Computed values

H₂O₂* → 2 OH* on Mo(110) with 2.3 EtCp/nm² preadsorbed, 1.75 nm² cell
functional: harmonic transition-state theory on optB88-vdW//rev-vdW-DF2
remark: the same calculation in rev-vdW-DF2 missed its lab check on clean surfaces' barriers; an adsorbed state may be short-lived; no saddle, as the path falls straight to the products
log10 k_fwd (s⁻¹) at 200 °C: 12.3
log10 k_fwd (s⁻¹) at 300 °C: 12.2
log10 k_fwd (s⁻¹) at 400 °C: 12.2